RPBE//rev-vdW-DF2 run on the reaction Ru(acac)(CO)* → Ru(CO)* + acac* on Ru(10-15), acac: acetylacetonate (remark: the barrier may be too low, as DFT didn't follow the whole path) finished: activation barrier from the adsorbed reactant = 0.42 eV